Simulation summary

## orthorhombic In2Te3 (#44)
HSEsol results
calculated band gap: 0.90 eV
measured: In2Te3 (F-43m): band gap = 1.0 eV (298 K)

## orthorhombic Li2O3Ti (#70)
evGW0 results
calculated band gap: 5.69 eV

## monoclinic F5Na2Ni (#15)
r²SCAN+U results
calculated band gap: 1.67 eV

## tetragonal Pd8Pt4Te5 (#87)
r2SCAN results
calculated band gap: 0.00 eV

## Ba2Mn2NiSb4 (P4mm)
r2SCAN results
calculated band gap: 0.00 eV

## hexagonal CaLiSb (#186)
HSE06 results
calculated band gap: 0.94 eV

## tetragonal CaCu2N2Sr (#115)
HSE06 results
calculated band gap: 1.01 eV

## monoclinic Ag4GdLi5 (#12)
r2SCAN results
calculated band gap: 0.00 eV